Calculated properties

Al₆Re (Cmcm), randomly distributed Re vacancies, concentration 43% on the rhenium sublattice, 6.1 per 100 sites overall | DFT (PBEsol) (remark: the perfect host distorts too) | d_min(Re–Re): 4.37 Å | minimum interatomic distance r_min for Re-Al pairs: 2.48 Å | d_min(Al–Al): 2.48 Å